Simulation summary

According to HSEsol, a (010) slab of BaMo2F8 (Immm) (8.3 Å thick) (remark: not the ground state) has a magnetic moment per atom of 0.55 μ_B/atom. According to SOGGA, a (010) slab of ZnInGeAs3 (Cm) (6.1 Å thick) (remark: doubtful: it includes the strain energy of another functional's geometry) has a surface energy σ of 0.65 J/m^2. At the PBEsol+SOC level, a (0001) slab of neptunium triiodide (P63/m) (6.8 Å thick) (remark: not the ground state) shows a magnetic moment per atom of 0.93 μ_B/atom. At the PBEsol level, a (001) slab of Fe8Al2Si (C2/m) (10.6 Å thick) shows a surface energy σ of 2.77 J/m^2.